crystal	theory	remark	adsorption energy relative to the free atom (negative = bound) [eV]
single palladium adatom on the clean (001) face of tetragonal W2N isostructural with β-Mo2N	r²SCAN+rVV10	this method missed its lab check on metal adatoms; the slab's magnetism may be an artefact; the surface is metastable, as it has a lower form	-4.803
single osmium atom on the (100) face of palladium	r²SCAN+rVV10	this method missed its lab check on metal adatoms; the adatom is metastable, as it's lower once it enters or rearranges the surface; the slab's magnetism may be an artefact	-5.776